First-principles data

fluorinated β-Ga2O3(010), with 11.6 F per nm², ligand transfer F* + TiCl4 → Cl* + TiFCl3, which hands Cl to a top Ga atom (originally bonded to 3 F and 2 O; already with 1 Cl in place of as many F), 1.37 nm² cell
functional: rev-vdW-DF2//r²SCAN+rVV10
remark: r2SCAN+rVV10 missed its lab check on barriers; a higher saddle may lie on the way; a lower path may exist; the ligand ends on another atom; the surface is metastable, as it has a lower form
overall barrier (largest rise from any state to a later one, desorption included): 0.72 eV

the reaction Ti(NH)Br2* → TiNBr2* + H* on N/Ti-terminated TiN(100)
functional: harmonic transition-state theory on RPBE//rev-vdW-DF2
log10 of the forward rate constant in s⁻¹ (200 °C): -0.6
log10 of the forward rate constant in s⁻¹ (300 °C): 1.7
log10 of the forward rate constant in s⁻¹ (400 °C): 3.3
log10 of the backward rate constant in s⁻¹ (300 °C, per site at unit coverages): 7.3

aqueous cleavage of the Ge-F bond of [GeF5-F]²⁻ by OH⁻, 3 further explicit waters, etchant at 1 mol/L, dissociative path
functional: B3LYP-D4/C-PCM
remark: this method missed its lab check; continuum solvation is poor at so high a charge; rough, as its top isn't a saddle
Gibbs energy rise at 25 °C (between the two points that set ωB97M-V's barrier): 139.5 kJ/mol

Cu/Cu via interface, fcc (111) on both sides, with 3 Cl atoms/nm² at the interface, listed from the bottom up, close-packed rows parallel, the two leads aligned
functional: LAK + Landauer transport
remark: the same calculation in r2SCAN missed its lab check on sharp joins of pure metals; an idealized interface
specific resistance: 0.411 fΩ m²
mean electron reflection probability: 31.5 %
Landauer conductance per area: 0.7661 ×10¹⁵ S/m²

clean C54-TiSi2(001) slab, C atom (in C4H10N; bonded to 2 H, N and C; one of 2 alike) of reacted Ta(NtBu)(NEt2)3 (split into C12H29N3Ta (on Si and Ti) and C4H10N (on Si and Ti)), coverage 0.64 per nm²
functional: r²SCAN+rVV10
remark: the thin slab distorts; the surface is metastable, as it has a lower form; other products may be lower
shortest bond length C-H: 1.09 Å
longest bond length C-H: 1.10 Å
bond length C-N: 1.48 Å
bond length C-C: 1.52 Å
height above the adsorbate-free surface's top heavy atom: 2.7 Å

amorphous Al2O3 with 7.2 OH per nm², tricarbonyl(trimethylenemethane)ruthenium adsorbed on a full inhibitor layer of (dimethylamino)trimethylsilane (bound by SiMe3(NMe2) + H* → SiC3H9* + C2H7N; 2.7 per nm²), 1.11 nm² cell, gas at 10 Pa
functional: transition-state theory on ωB97M-V//r²SCAN+rVV10
remark: not checked against measurements; one patch of a glass that a learned potential made; the slab has a lower form; with estimated vibrations
log10 of the equilibrium fractional coverage by the intact molecule, ignoring reactions (250 °C): -7.6

In-Ga-Zn oxide (amorphous, 2:2:1 metal atomic ratio), O atom (bonded to 3 In; 3.83 Å from the defect) at interstitial H (charge -1; as H on metal; nearest metals In at 1.9 Å, In at 2.0 Å, Ga at 2.6 Å, Ga at 3.1 Å and In at 3.1 Å)
functional: HSE06 on r²SCAN geometries
remark: such values missed their lab check; a learned potential made the glass; usually not the lowest form at this charge
quadrupole coupling C_Q of ¹⁷O: 3.63 MHz

hexagonal La2O3 [P-3m1], interstitial Ag
functional: DD-RSH-CAM
remark: a lower state may be missing; less sure for a partly filled d or f shell; r2SCAN misplaces the host's 4f levels; the host's gap may be too wide; this method missed its lab check
transition level above valence band (+1/-1): 4.68 eV
transition level below conduction band (+1/-1): 1.60 eV

ordered ZrSb0.5P0.5 [P6_3/mmc, hexagonal], r2SCAN structure
functional: r²SCAN
ballistic conductance per area (across the (0001) plane): 0.165 ×10¹⁵ S/m²
ballistic conductance per area (across the (10-10) plane): 0.204 ×10¹⁵ S/m²
ballistic conductance per area (across the (11-20) plane): 0.208 ×10¹⁵ S/m²
ballistic conductance per area (across the (10-11) plane): 0.204 ×10¹⁵ S/m²

TiRe [Pm-3m]
functional: r²SCAN + spin-orbit coupling
remark: not checked against measurements
product ρλ of resistivity and mean free path (constant mean free path): 6.66 ×10⁻¹⁶ Ω m²

wurtzite AlN with In on 33.3% of the cation sites, (0001) film at +3% biaxial strain, one quasi-random Al32In16N48 cell, uniform polarization reversal through the layered hexagonal structure
functional: LDA
remark: the same calculation in r2SCAN+rVV10 missed its lab check; real films switch at far lower fields
intrinsic coercive field from the path's steepest slope (forward): 27.0 MV/cm
intrinsic coercive field from the path's steepest slope (backward): 27.7 MV/cm

non-crystalline InGaZnO4, Ga atom (bonded to 4 O; 3.59 Å from the defect) at an O vacancy holding one H (charge +1; as H on metal; the missing O was bonded to 1 In and 3 Zn; nearest metals Zn at 1.9 Å, Zn at 2.0 Å, In at 2.0 Å, Zn at 2.8 Å and Zn at 3.3 Å)
functional: r²SCAN
remark: not checked against measurements; a learned potential made the glass; includes a lasting rearrangement of the glass; without the cell's charged background, about 0.2 eV higher per unit of positive charge; with the core hole its sign may differ
initial-state Ga 1s binding-energy shift (relative to its element's mean in the defect-free film): -0.19 eV
initial-state Ga 1s binding-energy shift (relative to the same atom without the defect): 0.04 eV

wurtzite aluminum nitride, gallium substitutional on aluminum (Ga(Al)), neutral, 1e20 defects/cm³
functional: r²SCAN + T-matrix and Boltzmann transport
remark: this method missed its lab check
mean phonon-defect scattering rate (2 THz): 0.37 ns⁻¹
mean phonon-defect scattering rate (3 THz): 2.7 ns⁻¹
mean phonon-defect scattering rate (4 THz): 16 ns⁻¹
mean phonon-defect scattering rate (6 THz): 200 ns⁻¹
mean phonon-defect scattering rate (8 THz): 61 ns⁻¹
mean phonon-defect scattering rate (12 THz): 58 ns⁻¹

Re7B3 [P6_3mc, hexagonal], r2SCAN structure
functional: r²SCAN
ballistic conductance per area (across the (0001) plane): 0.504 ×10¹⁵ S/m²
ballistic conductance per area (across the (10-10) plane): 0.450 ×10¹⁵ S/m²
ballistic conductance per area (across the (11-20) plane): 0.448 ×10¹⁵ S/m²
ballistic conductance per area (across the (10-11) plane): 0.492 ×10¹⁵ S/m²

gaseous SnOCl2, name: dichlorooxotin
functional: binary-encounter-Bethe (BEB) theory on Hartree-Fock orbitals with an ωB97M-V threshold
remark: not checked against measurements
electron-impact ionization rate coefficient (Maxwellian electrons, kT = 2 eV): 1.6e-16 m³/s
electron-impact ionization rate coefficient (Maxwellian electrons, kT = 3 eV): 1.6e-15 m³/s
electron-impact ionization rate coefficient (Maxwellian electrons, kT = 5 eV): 1.2e-14 m³/s
electron-impact ionization rate coefficient (Maxwellian electrons, kT = 10 eV): 6.9e-14 m³/s

reaction Cu(hfac)(vtms)* → Cu(vtms)* + hfac* on Al-terminated θ-CuAl2(001) precovered with 5.5 CH3 per nm², 1.83 nm² cell, hfac: hexafluoroacetylacetonate, vtms: vinyltrimethylsilane, SiC5H12
functional: harmonic transition-state theory on optB88-vdW//rev-vdW-DF2
remark: the same calculation in rev-vdW-DF2 missed its lab check on clean surfaces' barriers; the surface itself rearranges; the layer rearranges into a higher form than its reference, and a lower one may exist; it may split as it lands; may be too fast, as any rise to the separated fragments isn't counted
log10 of the forward rate constant in s⁻¹ (200 °C): 10.5
log10 of the forward rate constant in s⁻¹ (300 °C): 11.0
log10 of the forward rate constant in s⁻¹ (400 °C): 11.3